Q: What does r2SCAN meta-GGA give for Th2Cu7Ga3(1 0 0) surface (P2/m, no. 10)?
A: The surface energy γ is 1.58 J/m2.